Calculated properties

[LAK on r2SCAN geometries] amorphous Ga-Zn-O with Ga:Zn = 1:5, Zn atom (bonded to 4 O; 3.64 Å from the defect) at interstitial H (charge -1; as H on metal; nearest metals Zn at 1.6 Å, Zn at 1.7 Å, Zn at 3.1 Å, Zn at 3.5 Å and Ga at 3.5 Å) (remark: such values missed their lab check; a learned potential made the glass; usually not the lowest form at this charge; includes a lasting rearrangement of the glass): ⁶⁷Zn quadrupolar coupling constant C_Q = -15.4 MHz
[HSE06 on r2SCAN geometries] amorphous In-Zn oxide (In:Zn = 1:2), Zn atom (bonded to 4 O; 3.05 Å from the defect) at an O vacancy (charge +2; the missing O was bonded to 1 In and 3 Zn; nearest metals Zn at 2.5 Å, In at 2.8 Å, Zn at 2.9 Å, Zn at 3.0 Å and Zn at 3.1 Å) (remark: such values missed their lab check; a learned potential made the glass): ⁶⁷Zn quadrupolar coupling constant C_Q = 18.4 MHz
[LAK on r2SCAN geometries] amorphous Ga-Zn-O with Ga:Zn = 1:1, Zn atom (bonded to 4 O; to 5 O without the defect; 2.61 Å from the defect) at an O vacancy (charge +2; the missing O was bonded to 2 Ga and 2 Zn; nearest metals Ga at 1.8 Å, Ga at 2.0 Å, Zn at 2.1 Å, Zn at 2.6 Å and Zn at 3.4 Å) (remark: such values missed their lab check; a learned potential made the glass): ⁶⁷Zn quadrupolar coupling constant C_Q = 22.6 MHz